First-principles data

wurtzite GaN (P6_3mc, no. 186), Ga-site Zn next to Ga-site Zn, charge 0, spin 1, about Cs symmetry, nucleus: N with 2 Ga at 1.93 Å and 2 Zn at 2.06 Å, with the most spin by hybrid DFT (HSE06) (remark: probably depends on the cell's size) → isotropic ¹⁴N hyperfine coupling a 10.1 MHz, axial ¹⁴N hyperfine coupling b (A∥ = a + 2b) 12.1 MHz, quadrupole coupling eQVzz/h of ¹⁴N 3.53 MHz, field-gradient asymmetry η 0.24, net spin on the atom (in its Voronoi cell) 0.603 electrons, net s spin on the atom (in its PAW sphere) 0.015 electrons
wurtzite AlN (P6_3mc, no. 186), Al-site Y next to Al-site Ti, charge 0, spin 1/2, about Cs symmetry, nucleus: N with 3 Al at 1.90 to 1.92 Å, 1 Ti at 2.05 Å and 1 Y at 2.90 Å, 2.05 Å from the atom with the most spin by hybrid DFT (HSE06) → isotropic ¹⁴N hyperfine coupling a -2.61 MHz, axial ¹⁴N hyperfine coupling b (A∥ = a + 2b) 1.54 MHz, quadrupole coupling eQVzz/h of ¹⁴N -0.69 MHz, field-gradient asymmetry η 0.22, net spin on the atom (in its Voronoi cell) 0.034 electrons, net s spin on the atom (in its PAW sphere) -0.001 electrons
β-Si3N4 (P63/m), Si on N's site next to Ti on Si's site, charge +2, spin 3/2, on the N site with 3 Si at a mean 1.74 Å, about Cs symmetry, nucleus: N with 3 Si at 1.72 to 1.76 Å, 3.34 Å from the atom with the most spin, mean of 2 alike by DD-PBE0 on HSE06 geometries (remark: the ground state is unsure) → isotropic ¹⁴N hyperfine coupling a 5.11 MHz, axial ¹⁴N hyperfine coupling b (A∥ = a + 2b) 0.58 MHz, quadrupole coupling eQVzz/h of ¹⁴N -2.38 MHz, net spin on the atom (in its Voronoi cell) 0.041 electrons
hexagonal BN, vacancy on the B sublattice next to N on the B site, at the measured lattice, charge -2, spin 1/2, about C1 symmetry, nucleus: N with 3 B at 1.43 to 1.46 Å, 2.85 Å from the atom with the most spin by hybrid DFT (HSE06) → isotropic ¹⁴N hyperfine coupling a 0.73 MHz, axial ¹⁴N hyperfine coupling b (A∥ = a + 2b) 1.69 MHz, quadrupole coupling eQVzz/h of ¹⁴N 0.22 MHz, field-gradient asymmetry η 0.84, net spin on the atom (in its Voronoi cell) 0.031 electrons, net s spin on the atom (in its PAW sphere) 0.001 electrons